| compound | symmetry | system | theory | result |
|---|---|---|---|---|
| Ca4O4Br3Cl | Cm | - | rVV10 | formation energy -2.29 eV/atom |
| Ga3InP2Sb2 | P-4m2 | -2% biaxial strain in the (001) plane | DFT-HSE06 | lowest zone-centre optic mode frequency (negative when imaginary) 51.75 cm^-1 |
| ZnAgPd | I4mm | - | PET-OMAD-S (machine-learned potential) | volume per atom 14.7 Å^3/atom |
| NaCsPH | P3m1 | at 3 GPa | PBEsol+D4 | lowest zone-centre optic mode frequency (negative when imaginary) 113.5 cm^-1; one-third of the trace of the high-frequency dielectric tensor 5.291; polarization-averaged long-wavelength refractive index 2.300; extraordinary minus ordinary refractive index 0.004 |